Compound & Symmetry & System & Functional & Interatomic distance d_C–B from the defect C, averaged over 3 adjacent B atoms [Å] & Interatomic distance d_Be–N from the defect Be, averaged over 3 adjacent N atoms [Å] \\
\hline
boron nitride & F-43m, no. 216 & boron-site beryllium complexed with nitrogen-site carbon (Be$_\text{B}$–C$_\text{N}$), C3v-symmetric defect, net charge 0 & HSE06 at r²SCAN's lattice & 1.552 & 1.583 \\